{"compound": "fluorite calcium difluoride", "system": "under uniaxial strain of -2.25% in the [111] direction, other dimensions fixed", "method": "DFT (r2SCAN)", "nearest-neighbor distance averaged over all atoms [Å]": 2.320, "shortest F–neighbor distance in the first coordination shell [Å]": 2.320, "longest center-to-vertex distance in the F coordination polyhedron [Å]": 2.351}
{"compound": "rhombohedral perovskite potassium metaniobate", "system": "[11-20]–[1-100] shear strain: +1.5%", "method": "DFT (r2SCAN)", "nearest-neighbor distance averaged over all atoms [Å]": 2.060, "shortest O–neighbor distance in the first coordination shell [Å]": 1.882, "longest center-to-vertex distance in the O coordination polyhedron [Å]": 2.167}
{"compound": "Al3N2P", "space_group": "I-4m2", "system": "on the lattice of Ga3N2P", "method": "DFT (r2SCAN)", "nearest-neighbor distance averaged over all atoms [Å]": 2.040, "mean Al-site bond distance (CN = 4) [Å]": 2.095}
{"compound": "Zr3ScCd4", "space_group": "I4mm", "system": "on the lattice of Zr3ScAu4", "method": "DFT (r2SCAN)", "nearest-neighbor distance averaged over all atoms [Å]": 2.944, "mean Cd-site bond distance (CN = 14) [Å]": 3.148}
{"compound": "orthorhombic HfTaW4", "space_group": "Cmmm, No. 65", "system": "in the unit cell of TiTaW4", "method": "DFT (r2SCAN)", "nearest-neighbor distance averaged over all atoms [Å]": 2.719, "mean Hf-site bond distance (CN = 8) [Å]": 2.803}
{"compound": "CdB", "space_group": "R-3m", "system": "on the lattice of MgB", "method": "DFT (r2SCAN)", "nearest-neighbor distance averaged over all atoms [Å]": 2.198, "mean Cd-site bond distance (CN = 6) [Å]": 2.596}
{"compound": "monoclinic HfMg2N4Zr", "space_group": "P2/m, No. 10", "system": "+3.6% (010) biaxial strain, out-of-plane dimension fixed", "method": "DFT (r2SCAN)", "nearest-neighbor distance averaged over all atoms [Å]": 2.259, "shortest Zr–neighbor distance in the first coordination shell [Å]": 2.241, "longest center-to-vertex distance in the Zr coordination polyhedron [Å]": 2.275}
{"compound": "cubic CdLi2Mg", "space_group": "Fm-3m, No. 225", "system": "in the unit cell of Li2MgIn", "method": "DFT (r2SCAN)", "nearest-neighbor distance averaged over all atoms [Å]": 2.890, "mean Cd-site bond distance (CN = 8) [Å]": 2.890}
{"compound": "orthorhombic AlGaN6Sc4", "space_group": "Amm2, No. 38", "system": "in the unit cell of Sc4InAlN6", "method": "hybrid DFT (HSE06)", "nearest-neighbor distance averaged over all atoms [Å]": 2.145, "mean Ga-site bond distance (CN = 6) [Å]": 2.245}
{"compound": "tetragonal Ni2STe", "space_group": "P-4m2, No. 115", "system": "in the unit cell of Cu2STe", "method": "DFT (r2SCAN)", "nearest-neighbor distance averaged over all atoms [Å]": 2.305, "mean Ni-site bond distance (CN = 2) [Å]": 2.221}
{"compound": "rhombohedral SiSn9", "space_group": "R3m, No. 160", "system": "+3% (0001) biaxial strain, out-of-plane dimension fixed", "method": "DFT (r2SCAN)", "nearest-neighbor distance averaged over all atoms [Å]": 2.818, "shortest Sn–neighbor distance in the first coordination shell [Å]": 2.635, "longest center-to-vertex distance in the Sn coordination polyhedron [Å]": 2.881}
{"compound": "MgTiN2", "space_group": "R-3m", "system": "on the lattice of MgZrN2", "method": "DFT (r2SCAN)", "nearest-neighbor distance averaged over all atoms [Å]": 2.217, "mean Ti-site bond distance (CN = 6) [Å]": 2.175}
{"compound": "rhombohedral MoPd4", "space_group": "R-3m, No. 166", "system": "+1.5% (0001) biaxial strain, out-of-plane dimension fixed", "method": "DFT (r2SCAN)", "nearest-neighbor distance averaged over all atoms [Å]": 2.762, "shortest Mo–neighbor distance in the first coordination shell [Å]": 2.734, "longest center-to-vertex distance in the Mo coordination polyhedron [Å]": 2.805}
{"compound": "Sn2ZrF8", "space_group": "C2/m", "system": "+2.4% biaxial strain in the (001) plane, other dimensions held", "method": "rVV10", "nearest-neighbor distance averaged over all atoms [Å]": 2.103, "shortest Sn–neighbor distance in the first coordination shell [Å]": 2.205, "longest center-to-vertex distance in the Sn coordination polyhedron [Å]": 2.495}
{"compound": "monoclinic HfMoTaW", "space_group": "Pm, No. 6", "system": "in the unit cell of TiTaWMo", "method": "DFT (r2SCAN)", "nearest-neighbor distance averaged over all atoms [Å]": 2.720, "mean Hf-site bond distance (CN = 14) [Å]": 2.959}
{"compound": "W2GaC", "space_group": "R3m", "system": "on the lattice of V2GaC", "method": "DFT (r2SCAN)", "nearest-neighbor distance averaged over all atoms [Å]": 2.211, "mean W-site bond distance (CN = 3) [Å]": 2.085}
{"compound": "tetragonal Pd4Ti", "space_group": "I4/m, No. 87", "system": "in the unit cell of TiCu4", "method": "DFT (r2SCAN)", "nearest-neighbor distance averaged over all atoms [Å]": 2.580, "mean Pd-site bond distance (CN = 12) [Å]": 2.593}
{"compound": "monoclinic Ge4O9Sr", "space_group": "C2, No. 5", "system": "in the unit cell of CaGe4O9", "method": "DFT (r2SCAN)", "nearest-neighbor distance averaged over all atoms [Å]": 1.805, "mean Sr-site bond distance (CN = 7) [Å]": 2.541}
{"compound": "monoclinic O2Y", "space_group": "C2/m, No. 12", "system": "in the unit cell of LaO2", "method": "DFT (PBEsol)", "nearest-neighbor distance averaged over all atoms [Å]": 2.045, "mean Y-site bond distance (CN = 8) [Å]": 2.517}
{"compound": "Hf2TiS6", "space_group": "P-3m1", "system": "+2% biaxial strain in the (0001) plane, other dimensions held", "method": "HSE06+D3", "nearest-neighbor distance averaged over all atoms [Å]": 2.510, "shortest Ti–neighbor distance in the first coordination shell [Å]": 2.464, "longest center-to-vertex distance in the Ti coordination polyhedron [Å]": 2.464}
{"compound": "triclinic AgO4Se", "space_group": "P-1, No. 2", "system": "in the unit cell of AgSO4", "method": "DFT (r2SCAN)", "nearest-neighbor distance averaged over all atoms [Å]": 1.726, "mean Se-site bond distance (CN = 4) [Å]": 1.650}
{"compound": "orthorhombic In4P3Sb", "space_group": "Amm2, No. 38", "system": "+1.5% (100) biaxial strain, out-of-plane dimension fixed", "method": "DFT (r2SCAN)", "nearest-neighbor distance averaged over all atoms [Å]": 2.619, "shortest In–neighbor distance in the first coordination shell [Å]": 2.574, "longest center-to-vertex distance in the In coordination polyhedron [Å]": 2.791}
{"compound": "orthorhombic CaSe3Sn2", "space_group": "Immm, No. 71", "system": "[001]–[010] shear strain: +0.75%", "method": "DFT (r2SCAN)", "remark": "doubtful: the cell may not be fully relaxed", "nearest-neighbor distance averaged over all atoms [Å]": 2.986, "shortest Se–neighbor distance in the first coordination shell [Å]": 2.977, "longest center-to-vertex distance in the Se coordination polyhedron [Å]": 3.052}
{"compound": "MgLaNi2Ge2", "space_group": "P-3m1", "system": "on the lattice of MgLaNi2Si2", "method": "DFT (r2SCAN)", "nearest-neighbor distance averaged over all atoms [Å]": 2.553, "mean Ge-site bond distance (CN = 4) [Å]": 2.432}